First-principles data

PBE predicts that alpha-Ti has a lattice constant a of 2.933 angstrom, a unit cell dimension c of 4.643 angstrom, a mass density of 4.596 g/cm³, an average nearest-neighbor distance of 2.873 angstrom and a mean nearest-neighbour (NN) distance of titanium for a coordination number of 12 of 2.903 angstrom. In the lab, Ti (P63/mmc) shows a = 2.95, c = 4.68 Å (cph) and a density of 4.5 g/cm³ (wire). PBE gives MoB4 (space group Immm) a lattice constant a of 2.962 angstrom, a b of 4.978 angstrom, a unit cell dimension c of 5.774 angstrom, a mass density of 5.429 g/cm³, an average nearest-neighbor distance of 1.864 angstrom and a min. internuclear distance of 1.778 angstrom. As measured, MoB4 (hexagonal) has a density of 6.18 g/cm³ (theoretical density). rev-vdW-DF2 predicts that VYS6 (space group Pm, #6) has a lattice constant a of 5.083 angstrom, a b of 3.420 angstrom, a unit cell dimension c of 9.216 angstrom, a mass density of 3.466 g/cm³, an average nearest-neighbor distance of 2.294 angstrom and a lattice parameter β (conventional cell) of 96.52 deg. PBE predicts that ordered Mg0.5Zn0.5O (space group R3m, #160) (biaxially strained by +3% in the (0001) plane ({111} in cubic notation)) has a lattice constant a of 3.369 angstrom and a unit cell dimension c of 15.56 angstrom.